Simulation summary

* Bi3(TeO6)(BO3) (space group P63): r2SCAN shifted to the HSE06 gap with spin–orbit coupling ordinary refractive index at 589 nm 2.28, nc(589 nm) 2.31
* Y2V3O9 (space group P21): r2SCAN+U shifted to the HSE06 gap refractive index along the a axis at 589 nm 2.87, RI at 589 nm (along b) 2.97, nc(589 nm) 3.01
* cristobalite-type boron orthophosphate: r2SCAN shifted to the HSE06 gap ordinary refractive index at 589 nm 1.59, nc(589 nm) 1.58; vs experiment: refractive index = 1.5947 (cristobalite type, at 589 nm, in the basal plane), refractive index = 1.6013 (cristobalite type, at 589 nm, along c)
* orthorhombic YFeO3 (space group Pnma): r2SCAN+U shifted to the HSE06 gap refractive index along the a axis at 589 nm 2.28, RI at 589 nm (along b) 2.22, nc(589 nm) 2.26
* KIO2Cl2 (space group Cmcm): r2SCAN+rVV10 shifted to the HSE06 gap refractive index along the a axis at 589 nm 2.19, RI at 589 nm (along b) 1.66, nc(589 nm) 1.81
* MgCrSi2O6 (space group C2/c): r2SCAN+U shifted to the HSE06 gap refractive index for 589 nm light polarised at an angle of 25° to the a-axis 1.67, RI at 589 nm (along b) 1.67, n at 589 nm along the indicatrix axis 46° from the crystallographic c axis 1.72
* LiGa(SeO3)2 (space group I-42d): r2SCAN shifted to the HSE06 gap ordinary refractive index at 589 nm 1.79, nc(589 nm) 1.86
* Mn3Cr2Nb(PO4)6 (space group P1): r2SCAN+U shifted to the HSE06 gap refractive index n at 46° from [010] (λ = 589 nm) 1.30, refractive index for 589 nm light polarised at an angle of 27° to the a-axis 1.43, n at 589 nm along the indicatrix axis 36° from the crystallographic c axis 1.87